When SrC$_{2}$N$_{2}$Se$_{2}$ (space group C2/c, no. 15) is calculated with r²SCAN (remark: doubtful), the directionally averaged hole effective mass (harmonic mean) is 1.811 m0.
We ran GGA-PBEsol on ZrSiC$_{2}$ (space group Cm, no. 8) and found that its directionally averaged hole effective mass (harmonic mean) is 0.498 m0.